the reaction Rh(acac)* → Rh* + acac* on Rh(100), acac: acetylacetonate; harmonic transition-state theory on rev-vdW-DF2 (remark: this method missed its lab check on barriers; the barrier may be too low, as DFT didn't follow the whole path); log10 of the forward rate constant in s⁻¹ (200 °C): 4.2; log10 of the forward rate constant in s⁻¹ (300 °C): 5.8; log10 of the forward rate constant in s⁻¹ (400 °C): 6.9; log10 of the backward rate constant in s⁻¹ (300 °C, per site at unit coverages): 6.6
reaction (CH3)2NNH2* → N(CH3)2* + NH2* on Ir(111) precovered with 2.5 Me-amd per nm², 1.61 nm² cell, Me-amd: N,N'-dimethylacetamidinate; harmonic transition-state theory on optB88-vdW//rev-vdW-DF2 (remark: the same calculation in rev-vdW-DF2 missed its lab check on clean surfaces' barriers; may be too fast, as any rise to the separated fragments isn't counted); log10 of the forward rate constant in s⁻¹ (200 °C): 10.8; log10 of the forward rate constant in s⁻¹ (300 °C): 11.1; log10 of the forward rate constant in s⁻¹ (400 °C): 11.4